Simulation summary

Q: What does a collision-limit estimate on r2SCAN-D4//PBE0-D3(BJ) give for the gas-phase reaction Zr(OMe)4(NHMe2) → Zr(OMe)4 + HNMe2 (remark: not checked against measurements)?
A: The log10 of an upper bound on the high-pressure rate constant in s⁻¹ (200 °C) is 10.0, the log10 of an upper bound on the high-pressure rate constant in s⁻¹ (300 °C) is 11.3 and the log10 of an upper bound on the high-pressure rate constant in s⁻¹ (400 °C) is 12.2.

Q: What does r2SCAN+rVV10 give for the reaction MoCl5 → MoCl4* + Cl* at a full inhibitor layer of p-toluidine (bound by toluidine → C7H8N* + ½ H2; 2.0 per nm²), less one molecule per cell, on clean (110) facet of Mo (1.54 nm² surface unit cell) (remark: not checked against measurements; other bonds change too)?
A: The reaction energy (from the separated reactants to the adsorbed products) is -7.66 eV.

Task: estimate the r2SCAN+rVV10 result for a free-standing (111) film of 5 cation layers cut from cubic (fluorite, Fm-3m) CeO2 (with 5 H2O taken up on each face per 51 Å² cell) (remark: the same calculation in HSE06 missed its lab check; some molecules are loosely bound and turn easily; sensitive to the arrangement of H; the k-mesh can miss a band edge).
Answer: ionisation energy (from the bulk band edge, mean of both faces) 6.28 eV

Task: estimate the ωB97X-D3(BJ) result for the transition state of the gas-phase abstraction Rh(Me-amd)(CO)2 + OH → Rh(CH3NC(CH2)NCH3)(CO)2 + H2O (doublet path; Me-amd: N,N'-dimethylacetamidinate).
Answer: magnitude of the imaginary frequency 1346 cm-1, Rh-O distance (additional bond between the two reactants) 2.27 Å, Rh-O Mayer bond order (additional bond between the two reactants) 0.47, total Hirshfeld charge on the first reactant's atoms 0.19 e and net spin population on the first reactant's atoms 0.84